Simulation summary

compound & space group & system & method & remark & result \\
\hline
amorphous 5:1:3 indium-gallium-zinc oxide & - & In atom (bonded to 5 O; 2.97 Å from the defect) at two interstitial H from a split H2 (charge 0; as one H on metal and a hydroxyl; the metals nearest to either H are Zn at 1.7 Å, Zn at 2.0 Å, In at 2.5 Å, In at 2.6 Å and In at 2.6 Å) & r2SCAN & not checked against measurements; a learned potential made the glass; with the core hole its sign may differ & initial-state ΔBE(In 1s) vs. the In mean in the defect-free film 0.36 eV; initial-state In 1s core-level shift (CLS) from the same atom's binding energy in the pristine structure 0.06 eV \\
Si_i point defect near the SiO2-on-Si3N4 interface & - & a-Si3N4, 2.3 Å from interface 1, bonding 2 N (charge +2) / 1 N + 3 Si (charge -2) & TASK & one site in one model; its rebonding leaves an atom further out short of a bond; the same calculation in HSE06 missed its lab check & +1/0 trap level above the valence band edge of amorphous Si3N4 2.20 eV \\
elemental silicon-I & - & N–Sn complex (N_{i}–Sn_{Si}), M_tot = 0 μ_B at q = +1, M_tot = 1 μ_B at q = 0 & HSE06 & such values missed their lab check & emission FWHM at 0 K for electron capture in charge state +1 0.11 eV; emission bandwidth at 0 K for hole capture by a center of charge 0 0.11 eV \\
bulk solid CuO & P21/c & etch reaction CuO(s) + 2 HCl(g) + PMe3(g) → CuCl2(PMe3)(g) + H2O(g) & RPBE//r2SCAN+rVV10 & only r2SCAN+rVV10 has a lab check's verdict; r2SCAN+rVV10 distorts this crystal's cell & overall reaction energy, normalised to the number of atoms removed -1.84 eV \\
amorphous Ga-Zn oxide (Ga:Zn = 1:2) & - & O atom (bonded to 1 Ga and 3 Zn; 3.40 Å from the defect) at an O vacancy (charge 0; the missing O was bonded to 1 Ga and 3 Zn; nearest metals Zn at 1.5 Å, Ga at 1.7 Å, Zn at 2.2 Å, Zn at 2.2 Å and Zn at 3.3 Å) & r2SCAN & such values missed their lab check; a learned potential made the glass & ¹⁷O C_Q 3.52 MHz; EFG tensor asymmetry 0.49 \\
V_O in amorphous Ga-Sn-O (Ga:Sn = 1:1 at. ratio) & - & averaged over sites, Fermi level at EC, chemical potential from ½O2 & HSE06 (relaxed in HSE06) & a learned potential made the glass; not checked against measurements; some of its traps are shallow in r2SCAN, and may ionise in a larger cell; at some sites another trap is over 1 eV lower & energy required to form the defect in charge state 0 3.17 eV \\
[CH3][N]1[SiH]2[N]([CH3])[C]12[CH3] adsorbed on Ni/Si-terminated NiSi(010) (axes b < a < c) & - & - & RPBE//rev-vdW-DF2 & the same calculation in rev-vdW-DF2 missed its lab check; a pose with a barely broken bond is lower; some starts fell apart, so it may be short-lived & surface binding energy of the adsorbate, Eb (negative if bound) -1.53 eV; formation energy referenced to gas-phase CH4, NH3, SiH4 and H2 4.76 eV \\
amorphous In-Ga-Zn oxide (In:Ga:Zn = 5:1:6) & - & Zn atom (bonded to 4 O; 2.04 Å from the defect) at an O vacancy (charge 0; the missing O was bonded to 2 In and 2 Zn; nearest metals In at 1.8 Å, In at 1.9 Å, Zn at 2.0 Å, Zn at 2.6 Å and Ga at 3.7 Å) & r2SCAN & not checked against measurements; a learned potential made the glass; with the core hole its sign may differ & initial-state ΔBE(Zn 1s) vs. the Zn mean in the defect-free film 0.20 eV; initial-state Zn 1s core-level shift (CLS) from the same atom's binding energy in the pristine structure 0.28 eV \\
reaction Ru(Me-amd)2(CO)2* → Ru(CH3NC(CH3)NCH2)(Me-amd)(CO)2* + H* on Ru(10-15) precovered with 5.9 CO per nm² & - & 1.69 nm² cell, Me-amd: N,N'-dimethylacetamidinate & harmonic transition-state theory on rev-vdW-DF2 & this method missed its lab check on clean surfaces' barriers; any barrier to entering the layer is left out; may be too fast, as any rise to the separated fragments isn't counted & log10 of the unblocked reaction probability per gas-surface encounter at 300 °C (no blocking by the layer) 0.0 \\
the reaction RhCp(CO)2* → RhCp(CO)* + CO* on Rh(211) precovered with 7.9 O per nm² & - & 1.78 nm² cell & r2SCAN+rVV10//rev-vdW-DF2 & the same calculation in rev-vdW-DF2 missed its lab check on clean surfaces' barriers; the barrier may be too high, as the path starts above the reactants' lowest state; the layer rearranges into a higher form than its reference, and a lower one may exist; the slab's lower magnetic state isn't used & transition-state energy referenced to the vapour-phase reactant -2.22 eV; transition-state energy relative to that on the clean surface, both referenced to the gas phase 2.98 eV \\
Al(acac)Cl2* → AlCl2* + acac* (acac = acetylacetonate) over the Al termination of Ni2Al3(10-11) & - & acac: acetylacetonate & optB88-vdW//rev-vdW-DF2 & this method puts whole depositions too far uphill & reaction energy with each species adsorbed separately 0.41 eV \\
bare (0001) surface of α-Al2O3 & - & recoil ejection of O from the surface, recoil of an O lying 0.14 Å below the topmost atom (3 O-Al bonds to the surface) at 50° to the outward normal, random open azimuth, 1.37 nm² supercell at 0 K & r2SCAN & not checked against measurements & unrelaxed binding energy of O (cost of removal as a neutral atom, all atoms fixed) 9.41 eV \\
gaseous NiOF & - & name: fluorooxonickel & binary-encounter-Bethe (BEB) theory on Hartree-Fock orbitals with an ωB97M-V threshold & not checked against measurements; its ionization threshold is unsure & σ_ion (total, electron impact, 12 eV) 0.00226 Å²; σ_ion (total, electron impact, 15 eV) 0.166 Å² \\
amorphous indium gallium oxide with an atomic In:Ga ratio of 1:5 & - & Ga atom (bonded to 4 O; 3.92 Å from the defect) at an O vacancy holding two H (charge +2; as one H on metal and a hydroxyl; the missing O was bonded to 1 In and 2 Ga; nearest metals Ga at 1.8 Å, Ga at 1.9 Å, In at 2.3 Å, Ga at 3.1 Å and Ga at 3.3 Å) & r2SCAN & such values missed their lab check; a learned potential made the glass & ⁷¹Ga C_Q 7.3 MHz; EFG tensor asymmetry 0.81 \\
dissociation of adsorbed HCOOH into adsorbed HCOO and H on N(CH3)2-precovered Mo(110) (2.7 N(CH3)2 per nm²) & - & surface cell area 1.12 nm² & RPBE//rev-vdW-DF2 & - & barrier height from the adsorbed reactant to the transition state 0.37 eV; Ea of the reverse step, with the products adsorbed apart as the reference 1.78 eV; transition-state energy relative to that on the clean surface, both referenced to the gas phase 0.01 eV \\
Be on W's site in amorphous W64B20N16 & - & mean over sites & r2SCAN & not checked against measurements; a learned potential made the glass; sites were chosen for an easy hop of the host's atom & impurity–vacancy binding energy with a neighboring V_W (positive values mean attraction) 0.03 eV; hopping barrier to a neighbouring vacant W site 0.20 eV; vacancy-mechanism activation energy referenced to W self-diffusion, ΔEm − Eb with Eb positive for attraction -0.72 eV \\
excess Ru atom in non-crystalline TiSi2O6 & - & εF = Eg/2, referenced to the VBM & PBEsol on r2SCAN geometries & not checked against measurements; a learned potential made the glass; a higher charge may be more stable & charge state with the lowest formation energy 2 e \\
β-Si3N4(0001) with 6.0 NH2 and 6.0 NH per nm² & - & reaction N-SiH2(NHtBu)* + H → N-SiH2* + tBuNH2 (ligand's removal by a hydrogen atom; following N-H* + SiH2(NHtBu)2 → N-SiH2(NHtBu)* + tBuNH2; the grafted Si is bonded to one NH of the surface), 1.50 nm² cell & HSE06-D3(BJ)//r2SCAN+rVV10 & not checked against measurements; includes a rearrangement after desorption; the saddle covers only part of the step & effective activation barrier E_eff (maximum height of any state above any preceding state, desorption included) 0.46 eV \\
gas-phase reaction Ru(C2H5)Cp(CO)2 + Si(OH)3(Si(OH)3) → Ru(Si(OH)3)Cp(CO)2 + Si(OH)3(CH2CH3) & - & second reactant: a molecular model of an oxygen vacancy, which is an Si-Si bond; surface modeled: silica & PW6B95-D3(BJ)//ωB97X-D3(BJ) & not checked against measurements & H(products) − H(reactants) at 298 K -149.3 kJ/mol \\
(111)-oriented SrF2 surface & - & reaction Sr(NH2)* + F* → Sr vacancy + SrF(NH2)(g) at a top Sr atom (originally bonded to 7 F), 1.29 nm² surface cell & HSE06-D3(BJ)//r2SCAN+rVV10 & not checked against measurements & E_des(etch product) 6.34 eV \\
SiH3SiH2 adsorbed on Si-terminated CoSi2(111) precovered with 5.4 Co per nm² & - & 1.12 nm² cell & RPBE//rev-vdW-DF2 & the same calculation in rev-vdW-DF2 missed its lab check on clean surfaces; a bond is so stretched that an adsorbate may be little more than its pieces & ΔE_ads relative to the clean surface (positive = weaker adsorption) -1.52 eV \\
Si(001)/SiO2/ZrO2 stack & - & Zr atom (bonded to 6 O at 2.01 to 2.15 Å; bonded to the added O; 3.7 Å into the amorphous ZrO2 from the SiO2/ZrO2 interface nearest the channel's lower face) at interstitial O (charge -2; 3.2 Å into the amorphous ZrO2 from the SiO2/ZrO2 interface nearest the channel's lower face) in a stack & HSE06 ΔSCF & atoms' shifts narrowly missed their lab check; one small model of the interface; includes a wider rearrangement of the stack; without the defect, a final state kept from drawing electrons into an empty level; a final state kept from drawing electrons into an empty level & Zr 3d chemical shift relative to the same atom in the absence of the defect -0.21 eV \\
Sn(NMe2)4 adsorbed on α-cristobalite SiO2(101) with 4.9 F per nm² & - & coverage 0.61 per nm², intact & r2SCAN+rVV10 & - & deformation energy of the substrate 1.73 eV; deformation energy of the adsorbate 0.47 eV; interaction energy of the deformed adsorbate and surface -3.07 eV; adsorption energy contribution from nonlocal vdW correlation -0.65 eV \\
polar o-Hf0.5Zr0.5O2 with 6.25% of the cations replaced by Lu and 1.56% of the O sites left vacant as compensation & - & (001) thin film, +2% epitaxial strain, one Hf15Zr15Lu2O63 SQS supercell, lowest unconstrained path found for ferroelectric switching of 32 f.u. & HSE06 on r2SCAN+rVV10 geometries & not checked against measurements; the path passes a structure below both polar states & ferroelectric switching energy barrier 4.5 meV per formula unit \\